Computed values

| crystal | space group | method | result |
|---|---|---|---|
| CaNpF$_{6}$ | Fm$\bar{3}$m | r2SCAN meta-GGA | distance to the next valence band of its spin 0.00 eV |
| CsAgMnTe$_{3}$ | P2$_{1}$/m | r2SCAN+rVV10 | volume 31.6 Å³/atom |
| PtAsP | P21/c | r2SCAN meta-GGA | states at the Fermi level 0.038 per eV per atom |
| Tl2HgCl3F | Immm | r2SCAN+rVV10 | electron mass (along c) 0.48 m_e; electron mass (along b) 0.58 m_e; electron mass (along a) 0.68 m_e |
| La$_{2}$NiPt | Amm2 | r2SCAN meta-GGA | interband ε2 (3 eV) 11; interband ε2 (5 eV) 7.9 |
| LuNi$_{4}$Sn | F$\bar{4}$3m | r2SCAN meta-GGA | formation energy -0.36 eV/atom |
| Pt$_{5}$Zn$_{2}$Ge | Pbam | r2SCAN meta-GGA | quadrupole coupling size (Ge) 41.5 MHz; highest NQR line (Ge) 6.86 MHz |
| Sc$_{4}$Ir$_{3}$Ga | P4/mmm | r2SCAN meta-GGA | width of hyperbolic range 0.00 eV; mean interband ε2 from 800 to 2500 nm 46 |
| Zr$_{5}$Sb$_{3}$Se | P6$_{3}$/mcm | r2SCAN meta-GGA | plasma frequency 3.02 eV; rms Fermi velocity 3.45 ×10⁵ m/s; resistivity times mean free path 20.3 ×10⁻¹⁶ Ω m²; lowest plasma frequency 2.68 eV; highest plasma frequency 3.61 eV; resistivity times mean free path along best axis 14.3 ×10⁻¹⁶ Ω m² |
| ZrRhB$_{4}$ | Pbam | r2SCAN meta-GGA | nearest neighbours (B–B) 1.69 Å; nearest neighbours (Rh–B) 2.21 Å; nearest neighbours (Zr–B) 2.55 Å |
| Fr$_{2}$Au$_{2}$P$_{2}$Se$_{6}$ | C2/m | r2SCAN+rVV10 | energy above hull 0.0 meV/atom; density 6.18 g/cm³; formation energy with spin-orbit coupling -0.558 eV/atom |
| TiRhAuZn | P4mm | r2SCAN meta-GGA | states at the Fermi level 0.59 per eV per atom |